Computed values

* (10$\bar{1}$0) slab in vacuum with 6 cation layers cleaved from bulk wurtzite ZnO (space group P6_3mc), 2×1 cell, bare, doped with 1 In for Zn and 1 N for O per 34 Å² cell, dopants in the outermost cation layer: r2SCAN+rVV10 (remark: not checked against measurements) distance between the closest pair of In and N atoms 2.06 Å, mean bond-vector change far from the dopant atoms 0.00 Å